- PbTl2Se2O8 (R-3m): r²SCAN formation energy from the elements -1.0 eV atom⁻¹
- Ti2Zr2CN3 (R-3m): rev-vdW-DF2 formation energy from the elements -1.7 eV atom⁻¹
- Sr3Fe2O4Cl2 (I4/mmm): GGA-PBEsol formation energy from the elements -2.2 eV atom⁻¹
- Fe5Pb (P4/mmm): r²SCAN formation energy from the elements 0.3 eV atom⁻¹
- Mg2CdZnTe4 (Pm): GGA-PBEsol formation energy from the elements -0.6 eV atom⁻¹
- CdHg3MgTe5 (R3m): r²SCAN formation energy from the elements -0.4 eV atom⁻¹
- Mn3FePb2F12 (C2): r2SCAN+rVV10 formation energy from the elements -2.7 eV atom⁻¹
- Be2Si2SbAs3 (C2): SevenNet-l3i5 (machine-learned potential) formation energy from the elements -0.1 eV atom⁻¹
- PtCoNi4 (Pmmm): r²SCAN formation energy from the elements 0.0 eV atom⁻¹
- Zr4MoN4 (I4/m): SOGGA formation energy from the elements -1.6 eV atom⁻¹
- TiAg2Al (Fm-3m): MS2 formation energy from the elements -0.1 eV atom⁻¹
- AgPd2Zn (Fm-3m): SCAN formation energy from the elements -0.3 eV atom⁻¹